* Y5Ge4 (C2/m, #12): r²SCAN average nearest-neighbor distance for germanium atoms 2.685 Å
* ordered SnGe0.5Si1.5C (Pm, #6): r²SCAN average nearest-neighbor distance for germanium atoms 2.025 Å, average nearest-neighbor distance for tin atoms 2.279 Å